First-principles data

r²SCAN gives intermetallic Au5Zn2Al2 [C2/m, #12] (remark: metallic, and in good metals electrons carry most of the heat) a Pugh's ratio B/G of 6.63, a longitudinal speed of sound of 3.34 km s⁻¹, a shear-wave speed cs of 1.18 km s⁻¹, a mean sound speed of 1.35 km s⁻¹, a θ_Debye of 157 K and a minimum lattice thermal conductivity κ_min of 0.49 W/(m·K). r2SCAN+rVV10 gives Rb3Bi2ScSe6 [C2/m] an atomic volume of 30.1 Å³/atom.